DFT results

Calculations on a neutral Zr vacancy in La2ScZrAs4 (space group P2/m) (32-atom cell) with r²SCAN yield an average nearest-neighbor outward relaxation at the defect site of 0.088 angstrom and a largest host-atom relaxation distance of 0.102 angstrom.
Calculations on TiTa2NiAl8 (space group Fmmm) with r²SCAN yield a ΔEf of -0.28 eV/atom.